Calculated properties

formula	system	theory	remark	binding energy of the Ti 2p3/2 photoemission line (zero at the Fermi level, calibrated using one measured line) [eV]
bare (001) surface of C54-TiSi2	surface Ti atom (bonded to 8 Si, and to Cl and W of the adsorbate; level with the adsorbate-free surface's top heavy atom; one of 2 alike) beside reacted WCl5 (split into Cl4W (on Si and Ti) and Cl (on Ti)), coverage 0.64 per nm²	r2SCAN ΔSCF on r2SCAN+rVV10 geometries	its lab check passed, but had no case like this; the thin slab distorts; the surface is metastable, as it has a lower form; its calibration, in a metal, may not carry over; other products may be lower	454.03
bare TiN(100)	Ti atom (bonded to 4 Br, and to N of the surface) of intact adsorbed TiBr4, coverage 0.86 per nm²	RPBE ΔSCF on r2SCAN+rVV10 geometries	its lab check passed, but had no case like this; its calibration, in a metal, may not carry over; less sure for a transition metal in a compound	454.71